Calculated properties

At the r2SCAN level, Sn3CrInZn7ON11 (Pmn21, no. 31) shows a theoretical electronic band gap of 0.92 eV.